Computed values

* tetragonal SrPt$_{2}$ZnGa (I-4m2): r2SCAN+SOC density of states within about 0.2 eV of the Fermi energy 0.422 states/eV per atom
* tetragonal K$_{2}$PbF$_{2}$Cl$_{2}$ (I4/mmm): HSE06 calculated bandgap energy 4.50 eV